Simulation summary

1. BN (F-43m), W on B's site, neutral, 1 unpaired electron: r²SCAN (remark: the force constants are rough) on-site force constant of W along the softest direction 35.7 eV/Å², intermediate principal on-site spring constant k_mid of tungsten 35.9 eV/Å², on-site IFC of W (stiffest axis) 45.7 eV/Å²